Computed values

Within mBEEF, Au5Sn (space group R32) (-3% biaxial strain in the (0001) plane) is found to have a calculated band gap Eg of 0.00 eV. In experiments on unstrained Au5Sn (R32), the band gap is 0 eV (a metal, no gap).
Within DD-r2SCANH, C4H12F4O2Se2Sn2 (space group No. 2) (at p = 0.5 GPa) is found to have a calculated band gap Eg of 6.25 eV.
Hf2ZrTiO8 (space group No. 12) (ε_biax = +0.5% in the (001) plane) was studied in GW (G0W0 from HSE06), where its calculated band gap Eg equals 4.67 eV.
IrRh2Pt12 (space group No. 87) was studied in GGA-PBEsol, where its calculated band gap Eg equals 0.00 eV.
PbSc2ZrO6 (space group No. 155) was studied in HSE, where its calculated band gap Eg equals 3.52 eV.
Within evGW0@r2SCAN, carbon dioxide (CO2) (space group No. 180) is found to have a calculated band gap Eg of 10.05 eV.
Within HSE, PdOF3 (space group No. 12) is found to have a calculated band gap Eg of 0.00 eV.
Within MS2, Fr2AgCl6 (space group Fm-3m) (at 6 GPa) is found to have a calculated band gap Eg of 0.00 eV.
Within HSE, BaCaCdSb2 (space group No. 36) (+3% strain applied along the [100] axis) is found to have a calculated band gap Eg of 0.52 eV.
Bi3SbS2Te4 (space group No. 160) (ε_biax = -3.6% in the (0001) plane) was studied in rev-vdW-DF2, where its calculated band gap Eg equals 0.55 eV.
Within DD-r2SCANH, CaLa2TiO6 (space group R-3) is found to have a calculated band gap Eg of 5.55 eV.
AgLiWO4 (space group No. 82) (in the NaLiWO4 lattice) was studied in evGW0@r2SCAN, where its calculated band gap Eg equals 4.87 eV.
V2AgO6 (space group No. 2) (at p = 4 GPa) was studied in r²SCAN, where its calculated band gap Eg equals 0.00 eV.
Within PBE0, NaPuCO5 (space group No. 194) (ε_biax = +2.4% in the (11-20) plane) is found to have a calculated band gap Eg of 5.20 eV.
Within HSE, TiV3In2Ge2 (space group P3m1) is found to have a calculated band gap Eg of 0.00 eV.
Within DD-PBE0, Lu3O4Br (space group No. 123) is found to have a calculated band gap Eg of 2.75 eV.